Simulation summary

Within LDA, a sheet of PbBrI (space group P3m1) (4 layers) is found to have a computed minimum direct band gap of 1.847 eV.
The (11-20) surface of CdHgS2 (space group P3m1) (6.2 Å film) was studied in HSE06@PBE, where its computed minimum direct band gap equals 2.550 eV.
Within PBE, the (100) facet of InAl₂PAs₂ (space group #44) (8.2-Å-thick slab) is found to have a computed minimum direct band gap of 1.564 eV.
The (11-20) surface of Mg2Zn2S3Se (space group P3m1) (9.8 Å film) was studied in r2SCAN, where its computed minimum direct band gap equals 3.128 eV.
Within HSE06, the (110) facet of SrCaPBr (space group #123) (6.1-Å-thick slab) is found to have a computed minimum direct band gap of 1.731 eV.
Within HSE06@PBE, the (001) surface of rock-salt BaO (space group Fm-3m) (8.4 Å film) is found to have a computed minimum direct band gap of 3.339 eV. In the lab, bulk BaO (NaCl type, Fm-3m) shows a smallest direct gap of 3.98 eV (single crystal, 2 K, direct gap at X point).
The (112̄0) facet of Ga₂CO (space group #160) (6.6-Å-thick slab) was studied in r2SCAN, where its computed minimum direct band gap equals 0.379 eV.
Within PW91, a (110) film of KCl (about 8 Å thick, with Rb for the outermost K) is found to have a computed minimum direct band gap of 4.159 eV.